Calculated properties

AIREBO (force field) gives a neutral vacancy (site 1 of 2) in hexagonal graphite (C) (48-atom supercell, referenced to the pure elements) (remark: doubtful: it includes the strain energy of another functional's geometry) an E_f of 7.9 eV. PBE+D3(BJ) predicts that a neutral Te-on-Se antisite in a sheet of ordered AlTe₀.₅Se₀.₅ (36-atom supercell, referenced to the pure elements) (remark: doubtful: it includes the strain energy of another functional's geometry) has an E_f of 0.6 eV. DFT (PBEsol) predicts that a neutral W-on-Si antisite in TaWCSi (space group P-1) (under +1.2% of biaxial strain in the (001) plane (on the ordered crystal's own axes), 24-atom cell, from the pure elements) has an E_f of 2.3 eV. DFT (PBE) gives a neutral Ga-site vacancy in YGa₂ (space group No. 191) (supercell of 24 atoms, under gallium-rich conditions) an E_f of 1.5 eV. MACE-MPA-0 (machine-learned potential) gives a neutral As vacancy in BAlAs2 (space group P-4m2) (32-atom cell, from the pure elements) an E_f of 2.0 eV. r2SCAN meta-GGA gives a neutral Ta vacancy (site 1 of 2) in Ta3NbN4 (space group Cmm2) (32-atom cell, from the pure elements) an E_f of 3.8 eV. DFT (PBE) predicts that a neutral Al-site vacancy (site 2 of 4) in GaAl₂N₃ (space group No. 156) (48-atom supercell, referenced to the pure elements) has an E_f of 8.7 eV. DFT (PBEsol) predicts that a neutral As-site vacancy (site 2 of 6) in InAl₅As₆ (space group No. 1) (24-atom supercell, referenced to the pure elements) has an E_f of 2.5 eV. DFT (PBEsol) gives a neutral S vacancy in Hg2STe (space group P63mc) (32-atom cell, from the pure elements) an E_f of 1.2 eV. PET-MAD-S 1.6 (machine-learned potential) predicts that a neutral F interstitial in InVC2 (space group R3m) (28-atom cell, from the pure elements) has an E_f of -1.1 eV. MACE-MPA-0 (machine-learned potential) gives a neutral Te vacancy (next to 4 Mg) in Mg2CdZnTe4 (space group P3m1) (32-atom cell, from the pure elements) an E_f of 3.9 eV. DFT (PBEsol) gives a neutral Hf-site vacancy (next to 6 N) in Hf₃CN₂ (space group No. 164) (24-atom supercell, referenced to the pure elements) (remark: doubtful) an E_f of 3.4 eV. MACE-MPA-0 (machine-learned potential) gives a neutral O-site vacancy in ZrO₂ (space group No. 137) (supercell of 24 atoms, under zirconium-rich conditions) an E_f of 0.5 eV. DFT (PBE) predicts that neutral H in an interstitial position in CdSnMoO₆ (space group No. 149) (27-atom supercell, referenced to the pure elements) has an E_f of -0.8 eV. SevenNet-l3i5 (machine-learned potential) gives a neutral Sb-site vacancy (8-fold site) in CuZr₂Sb₃ (space group No. 115) (24-atom supercell, referenced to the pure elements) an E_f of 2.4 eV. r2SCAN+SOC predicts that a neutral Zr-site vacancy (next to 4 C and 2 N) in Zr₂CN (space group No. 123) (32-atom supercell, referenced to the pure elements) (remark: doubtful: it includes the strain energy of another functional's geometry) has an E_f of 6.3 eV. MACE-MPA-0 (machine-learned potential) gives neutral O in an interstitial position in rock-salt TaC (supercell of 32 atoms, under carbon-rich conditions) an E_f of 2.4 eV. DFT (PBEsol) predicts that neutral Cu in an interstitial position in ordered MgS₀.₈Te₀.₂ (space group No. 166) (30-atom supercell, referenced to the pure elements) has an E_f of 1.8 eV. DFT (PBEsol) predicts that a neutral Si-site vacancy (site 2 of 2) in ordered Ge₀.₅Si₂.₅N₄ (space group No. 82) (28-atom supercell, referenced to the pure elements) (remark: doubtful: it includes the strain energy of another functional's geometry) has an E_f of 10.7 eV. r2SCAN meta-GGA predicts that a neutral Ta-on-Nb antisite in K₂TaNbO₆ (space group No. 225) (40-atom supercell, referenced to the pure elements) has an E_f of -0.7 eV. LAK predicts that a neutral O-site vacancy (site 1 of 2) in NbO₂ (space group No. 88) (supercell of 24 atoms, under niobium-rich conditions) (remark: doubtful: it includes the strain energy of another functional's geometry) has an E_f of 1.7 eV. r2SCAN meta-GGA gives a neutral N-site vacancy in cubic InN (supercell of 32 atoms, under nitrogen-rich conditions) an E_f of 1.8 eV. r2SCAN+D3(BJ) predicts that a neutral S-site vacancy (site 1 of 2) in Pt₃S₂Se₄ (space group No. 156) (36-atom supercell, referenced to the pure elements) has an E_f of 2.1 eV. r2SCAN+D3(BJ) gives a neutral S self-interstitial in TiMoS₄ (space group No. 187) (24-atom supercell, referenced to the pure elements) an E_f of 1.9 eV. PET-OMat-S (machine-learned potential) predicts that a neutral N-site vacancy (next to 4 Al) in InGa₂Al₂N₅ (space group No. 8) (30-atom supercell, referenced to the pure elements) has an E_f of 4.4 eV. r2SCAN meta-GGA predicts that a neutral Na-site vacancy in NaNCO (space group No. 160) (52-atom supercell, referenced to the pure elements) has an E_f of 5.2 eV. SevenNet-l3i5 (machine-learned potential) gives a neutral Ga-on-Al antisite (site 3 of 5) in GaAl₅N₆ (space group No. 8) (36-atom supercell, referenced to the pure elements) an E_f of 1.9 eV. PBE+D3(BJ) gives a neutral Se-site vacancy (next to 3 V) in VNbSe₄ (space group No. 187) (24-atom supercell, referenced to the pure elements) an E_f of 2.1 eV. DFT-LDA gives a neutral vacancy in β-Co (27-atom supercell, referenced to the pure elements) (remark: doubtful: it includes the strain energy of another functional's geometry) an E_f of 2.5 eV. In experiments on Co (fcc, Fm-3m), the vacancy formation energy is 1.25 eV (polycrystal, 833 to 1333 K, inferred from quenched-in internal friction, attribution to single vacancies uncertain, quenching). MACE-MPA-0 (machine-learned potential) predicts that a neutral O self-interstitial in ordered Mg₀.₅Zn₀.₅O (space group No. 156) (36-atom supercell, referenced to the pure elements) has an E_f of 1.4 eV. PBE+D3(BJ) predicts that neutral H in an interstitial position in Si₃As₄ (space group No. 215) (supercell of 28 atoms, under silicon-rich conditions) (remark: doubtful: it includes the strain energy of another functional's geometry) has an E_f of 1.3 eV. r2SCAN+D4 gives a neutral Zn vacancy (site 1 of 2) in Mg2CdZn2O5 (space group Cm) (30-atom cell, from the pure elements) (remark: doubtful: it includes the strain energy of another functional's geometry) an E_f of 6.4 eV.